compound; space group; theory; result
NpCr2Si2; I4/mmm; r²SCAN; formation energy per atom -0.41 eV atom⁻¹
GdWN3; P21/m; HSE; calculated band-gap energy 2.77 eV
La2Ni4GaGe3; P-4m2; r²SCAN; "La 5d partial density of states at the Fermi level per eV per La atom 0.79; La 4f partial density of states at the Fermi level per eV per La atom 0.083; Ni 3d partial density of states at the Fermi level per eV per Ni atom 0.71; Ga 4s partial density of states at the Fermi level per eV per Ga atom 0.035; Ga 4p partial density of states at the Fermi level per eV per Ga atom 0.51; Ge 4s partial density of states at the Fermi level per eV per Ge atom 0.031"
ScSe2; P-1; r2SCAN+rVV10; "3d orbital population per Sc atom (occupied states) 1.6; 4p orbital population per Se atom (occupied states) 4.5; barycentre of the filled part of the Se 4p band referenced to the valence band edge E_v -2.22 eV"
Ca3HfRh4; P4/mmm; r²SCAN; "nearest-neighbour Hf–Rh distance 2.76 angstrom; nearest-neighbour Ca–Rh distance 2.90 angstrom"
K2Pb(SeO3)2; R-3m; r²SCAN; volume per atom 18.0 Å³/atom
BaPd2Si4; I4/mmm; r²SCAN; "bandwidth of hyperbolic dispersion 0.00 eV; avg. Im ε_inter for λ from 800 to 2500 nm 37"
Sc8C3OS4; R-3m; r²SCAN; "nearest-neighbour Sc–C distance 2.31 angstrom; nearest-neighbour Sc–O distance 2.36 angstrom; nearest-neighbour Sc–S distance 2.58 angstrom"